zinc-blende silicon carbide, Cr(Si) center, 3C polytype, charge +1, spin 1/2, about D2d symmetry, nucleus: Cr with 4 C at 1.89 to 1.90 Å, part of the defect and with the most spin by r2SCAN on HSE06 geometries (remark: transition-metal guests' couplings missed their lab check; the orbital term is left out, and may be large; in a test radical the isotropic part was over 25% off the all-electron value) → anisotropic hyperfine constant b of ⁵³Cr (A∥ = a + 2b) 19.0 MHz